DFT results

Task: estimate the r²SCAN result for Y3Pd7P4 (#12).
Answer: reflectance at 450 nm 44 %, reflectance at 550 nm 42 %, reflectance at 633 nm 44 % and reflectance at 650 nm 44 %

Q: What does r²SCAN+rVV10 give for TlCeS2 (R-3m)?
A: The average volume per atom is 28.1 Å³ per atom.